Computed values

formula & symmetry & theory & remark & ΔH_mix relative to YZrPb (P4/nmm) and YZrSb (P4/nmm) [meV/atom] \\
\hline
tetragonal Y₄Zr₄PbSb₃ & I4mm, tetragonal & vdW-DF-C09 & doubtful: it includes the strain energy of another functional's geometry & 1.626 \\